Calculated properties

compound & space group & case & method & remark & result \\
\hline
Hf adsorbed on free-standing monolayer 1T-HfSe2 & - & - & rev-vdW-DF2 & such values missed their lab check & acceptor ionization energy (0/−) 0.56 eV; acceptor level (0/−) below Ec 0.01 eV; ε(0/-1) − E_vac -5.14 eV \\
zinc-blende GaAs & F-43m & interstitial As, in its lowest form at each charge & HSE06 & - & acceptor ionization energy (0/−) 0.91 eV; linear pressure coefficient of ε(0/-1) − E_VBM 8 meV/GPa; shift per unit pressure of the (0/-1) trap depth measured from the conduction band edge, EC − ET 109 meV/GPa \\